Computed values

Calculations on V$_3$WCr$_4$ [#123] with DFT (r2SCAN) yield a N(E$_F$) including spin-orbit coupling of 0.75 per eV per atom and a cohesion energy calculated with SO coupling of 4.38 eV/atom. Calculations on Mg$_2$Pd$_5$Au$_5$ [#12] with DFT (r2SCAN) yield a N(E$_F$) including spin-orbit coupling of 0.30 per eV per atom.